Computed values

α-germanium, substitutional Cu impurity (Cu$_{Ge}$), at the measured lattice, charge -1, spin 1, about C3v symmetry, nucleus: Ge with 4 Ge at 2.45 to 2.46 Å, 8.0 Å from the atom with the most spin, mean of 6 alike by PBEsol on HSE06 geometries (remark: the ground state is unsure; probably depends on the cell's size; sensitive to the k-mesh; the isotropic part lacks core polarization) -> a$_{iso}$(⁷³Ge) -0.66 MHz, uniaxial part (A∥ − A$_{iso}$)/2 of the Ge-73 hyperfine tensor -0.52 MHz
rutile germanium oxide (P4$_{2}$/mnm), substitutional As impurity at the Ge site complexed with a substitutional As impurity at the Ge site (As$_{Ge}$–As$_{Ge}$), charge +1, spin 1/2, about C2v symmetry, nucleus: Ge with 6 O at 1.85 to 1.92 Å, 2.87 Å from the atom with the most spin by PBEsol on HSE06 geometries (remark: this charge is never the stable one; the isotropic part lacks core polarization) -> a$_{iso}$(⁷³Ge) -31.4 MHz, uniaxial part (A∥ − A$_{iso}$)/2 of the Ge-73 hyperfine tensor -0.07 MHz